First-principles data

Calculations on the (110) face of tetragonal Ti2Al3 intermetallic (P4/m) (17.7 Å thick film) with HSEsol yield a computed band gap of 0.00 eV. Calculations on the (10-10) face of hexagonal La3Rh2CuIn3 intermetallic (P-62m) (13.0 Å thick film) with HSEsol yield a computed band gap of 0.00 eV. With HSE, we obtain for the (001) face of monoclinic V8Mo4Cr intermetallic (C2/m) (9.1 Å thick film) a computed band gap of 0.00 eV. With GGA-PBEsol, we obtain for the (10-10) face of trigonal Ba3MnSb2O6 (P-3m1) (10.0 Å thick film) a computed band gap of 0.36 eV. With WC, we obtain for monoclinic Lu3In3Te5Se (Cm) a computed band gap of 0.27 eV. Calculations on the (100) surface of BaAg2BiAs (P4/nmm) (9.4 Å film) with HSE yield a computed band gap of 0.00 eV. Calculations on the (110) face of cubic Rh2CuAl intermetallic (Fm-3m) (8.3 Å thick film) with HSE yield a computed band gap of 0.00 eV. Calculations on the (110) surface of Y3Co2Ni (P4/mmm) (7.0 Å film) with HSE12s yield a computed band gap of 0.00 eV. Calculations on LiYbPb (P-6m2) with r²SCAN yield a computed band gap of 0.00 eV. Calculations on the (001) face of inverse perovskite Sr3GeO (Pnma) (7.1 Å thick film) with HSE (remark: doubtful: the cell's symmetry or starting geometry may have kept it from a lower structure) yield a computed band gap of 0.35 eV. Calculations on the (110) face of tetragonal Ti2NiAu intermetallic (P4mm) (11.1 Å thick film) with HSE yield a computed band gap of 0.00 eV. Calculations on rhombohedral FeNi6 intermetallic (R-3) with HISS yield a computed band gap of 0.00 eV. Calculations on the (010) surface of Ca3Pd4Sn2 (C2/m) (4.5 Å film) with HISS yield a computed band gap of 0.00 eV. Calculations on hexagonal calcium palladium oxide CaPdO3 (P6_322) with LAK yield a computed band gap of 2.00 eV. With GAM, we obtain for the (110) face of orthorhombic Ag3GeS4 (Pmn2_1) (10.2 Å thick film) (remark: doubtful: the gap is so narrow that the bands may be crossed or inverted) a computed band gap of 0.02 eV. With HSE, we obtain for orthorhombic K2TlPO4 (Imm2) a computed band gap of 5.03 eV.